{"formula": "α-quartz SiO2(10-10) with 7.6 vicinal silanols per nm²", "case": "etch step (*O)2SiF2 + HF(g) + NH3(g) → (*O)SiF3 + *OH + NH3(g) (HF breaking the Si-O back bond, with NH3 as the proton's relay; once the site has reacted with 1 HF), simulation box with 1.31 nm² in-plane area", "xc": "r2SCAN+rVV10", "change in the cell's outward dipole (after the step, with any gaseous product gone, from the surface before the step) [e Å]": 0.19}